Simulation summary

- rhombohedral TlCoF6 in R-3, no. 148, Ir on the Co site, on 1 of 4 sublattice sites: r2SCAN M_tot per cell 12 Bohr magnetons, largest local spin magnetic moment μ_spin 3.072 Bohr magnetons
- orthorhombic silicon dichloride in Pnma, no. 62, Bi on the Si site, on 1 of 8 sublattice sites: LDA calculated HOMO-LUMO gap 0.000 eV
- tetragonal LaCoNiP2 in I-4m2, no. 119, (1 0 0)-oriented surface, thickness t = 7.6 Å: PET-OMat-S (machine-learned potential) γ_surf 1.03 J m-2
- trigonal Nb3Si5C8 in P3m1, no. 156, Ta on the Nb site (site 3 of 3), 16.7% Ta doping: r²SCAN+SOC density of states within about 0.4 eV of the Fermi energy 0.316 states/eV per atom
- Nb3Ru5B2 in P4/mbm, neutral Nb vacancy (8-fold site), 40-atom cell: HSE06 density of states within about 0.4 eV of the Fermi energy 0.302 states/eV per atom
- La2Zr3Zn2, (11-20) thin film, approximately 8 Å thick, indexed in the unit cell of the ordered structure: PBEsol a-axis lattice constant 7.960 Å, b 8.800 Å, average distance from each atom to its closest neighbor 2.886 Å, vertical height h between the lowest and highest atoms 5.698 Å
- hexagonal LiBaP in P63/mmc, no. 194, (11-20)-oriented surface, thickness t = 9.0 Å: r2SCAN calculated Eg (direct) 1.147 eV
- IrRh4, (110) film, about 8 Å thick ({210} on the underlying cubic axes), with Co for the outermost Rh: r2SCAN magnetization M 0.51 μ_B/atom
- cubic Ti2Os3RuSi2 in Pn-3m, no. 224: r2SCAN heat of formation -0.79 eV atom⁻¹
- cubic NaSr4B3N6 in Im-3m, no. 229, neutral N vacancy, supercell of 28 atoms: PBEsol M_tot per cell 0.924 Bohr magnetons, largest local spin magnetic moment μ_spin 0.068 Bohr magnetons
- monoclinic Cs2PbSn2Te4 in C2/m, no. 12: HSE06 heat of formation -0.67 eV atom⁻¹
- trigonal MgCd4Zn3S8 in P3m1, no. 156, As on the S site (site 5 of 8), on 1 of 24 sublattice sites: WC (remark: doubtful: the moment doesn't fit the electron count, so bands are partly filled on this k-mesh) M_tot per cell 0.749 Bohr magnetons, largest local spin magnetic moment μ_spin 0.335 Bohr magnetons
- rhombohedral WMo5N6 in R32, no. 155, neutral W vacancy, relative to the pure elements, supercell of 48 atoms: r²SCAN+SOC defect formation energy -1.63 eV
- monoclinic CsRb3Cu2As2 in Pm, no. 6, neutral antisite As on the Cu sublattice, supercell of 32 atoms: TPSSh calculated largest Eg near the Fermi energy 1.318 eV, calculated HOMO-LUMO gap 1.318 eV
- tetragonal Ca2Zn3Ga4Al in P-4m2, no. 115, neutral interstitial Zn, supercell of 30 atoms: LDA density of states within about 0.4 eV of the Fermi energy 0.259 states/eV per atom
- rhombohedral NaGeP in R3m, no. 160, neutral interstitial Na, relative to the pure elements, supercell of 48 atoms: LDA (remark: doubtful: it includes the strain energy of another functional's geometry) defect formation energy 0.88 eV